DFT results

crystal & space group & case & method & remark & thermoelectric power factor S²σ of the paramagnetic phase at 600 K from DMFT [μW/(cm K²)] & electronic contribution to the thermal conductivity of the paramagnetic phase at 600 K (DMFT) [W/(m·K)] \\
\hline
orthorhombic GdCo$_{3}$Si$_{2}$ (gadolinium cobalt silicide) & #74 & - & r2SCAN+DMFT at 600 K with a fixed double counting & with mostly assumed scattering & 0.0 & 14.4 \\
MnPd4 & I4/m & double counting: fixed, bands: pbesol, kelvin: 600 & PBEsol+DMFT at 600 K with a fixed double counting & with mostly assumed scattering & 66.5 & 32.3 \\